monoclinic C4H5ClN2O4 (P2_1/c, No. 14) by r2SCAN+rVV10 -> n(C 2p) per atom summed over filled states 2.8, centre of gravity of the occupied C 2p states with respect to the top of the valence band -4.76 eV, n(H 1s) per atom summed over filled states 0.7, centre of gravity of the occupied H 1s states with respect to the top of the valence band -6.07 eV, n(O 2p) per atom summed over filled states 4.7, centre of gravity of the occupied O 2p states with respect to the top of the valence band -2.48 eV
Fe2Cu2Al3 (Cmmm) by r2SCAN -> n(Fe 3d) per atom summed over filled states 6.8, occupied Fe 3d band centre relative to E_F -2.78 eV, n(Cu 3d) per atom summed over filled states 9.7, occupied Cu 3d band centre relative to E_F -3.89 eV, n(Al 3p) per atom summed over filled states 2.6, occupied Al 3p band centre relative to E_F -4.23 eV
monoclinic AuSb2As (Cm, No. 8) by r2SCAN -> n(As 4s) per atom summed over filled states 1.8, occupied As 4s band centre relative to E_F -11.03 eV, n(As 4p) per atom summed over filled states 3.5, occupied As 4p band centre relative to E_F -3.57 eV
monoclinic PmTbIn2Te4 (P2/m, No. 10) by r2SCAN+rVV10 -> n(Pm 5d) per atom summed over filled states 2.0, n(Tb 5d) per atom summed over filled states 1.9, n(In 5s) per atom summed over filled states 1.9, occupied In 5s band centre relative to E_F -4.32 eV, n(In 5p) per atom summed over filled states 1.1, n(Te 5s) per atom summed over filled states 1.7
orthorhombic Li2Ce2Ge3 (Cmcm, No. 63) by r2SCAN -> n(Ge 4p) per atom summed over filled states 3.1, occupied Ge 4p band centre relative to E_F -2.15 eV
C9H10Br2N2O3 (P-1) by r2SCAN+rVV10 -> n(C 2p) per atom summed over filled states 2.5, centre of gravity of the occupied C 2p states with respect to the top of the valence band -5.54 eV, n(H 1s) per atom summed over filled states 0.6, centre of gravity of the occupied H 1s states with respect to the top of the valence band -5.97 eV, n(O 2p) per atom summed over filled states 4.6, centre of gravity of the occupied O 2p states with respect to the top of the valence band -4.14 eV
Y2ScP3 (I4/mmm) by r2SCAN -> n(Y 4d) per atom summed over filled states 2.0, n(Sc 3d) per atom summed over filled states 1.7, n(P 3p) per atom summed over filled states 4.0, occupied P 3p band centre relative to E_F -2.29 eV
monoclinic MnTi2O5 (C2/c, No. 15) by r2SCAN+U -> n(Mn 3d) per atom summed over filled states 5.1, centre of gravity of the occupied Mn 3d states with respect to the top of the valence band -2.55 eV, n(Ti 3d) per atom summed over filled states 1.9, centre of gravity of the occupied Ti 3d states with respect to the top of the valence band -4.70 eV, n(O 2p) per atom summed over filled states 5.0, centre of gravity of the occupied O 2p states with respect to the top of the valence band -4.00 eV
trigonal YCu3S3 (P-31m, No. 162) by r2SCAN -> n(Y 4d) per atom summed over filled states 2.0, n(Cu 3d) per atom summed over filled states 9.7, centre of gravity of the occupied Cu 3d states with respect to the top of the valence band -2.35 eV, n(S 3p) per atom summed over filled states 4.9, centre of gravity of the occupied S 3p states with respect to the top of the valence band -4.35 eV
Rb2NpPu2S6 (C2/m) by r2SCAN+rVV10 -> n(Pu 5f) per atom summed over filled states 5.3, centre of gravity of the occupied Pu 5f states with respect to the top of the valence band -0.61 eV, n(S 3p) per atom summed over filled states 4.6, centre of gravity of the occupied S 3p states with respect to the top of the valence band -2.67 eV
cubic Hf6Co7Ga16 (Fm-3m, No. 225) by r2SCAN -> n(Hf 5d) per atom summed over filled states 3.2, occupied Hf 5d band centre relative to E_F -2.48 eV, n(Co 3d) per atom summed over filled states 8.0, occupied Co 3d band centre relative to E_F -1.83 eV, n(Ga 4s) per atom summed over filled states 1.0, occupied Ga 4s band centre relative to E_F -7.37 eV
CoZn7 (Fm-3m) by r2SCAN -> n(Co 3d) per atom summed over filled states 8.1, occupied Co 3d band centre relative to E_F -1.84 eV, n(Zn 3d) per atom summed over filled states 10, occupied Zn 3d band centre relative to E_F -8.04 eV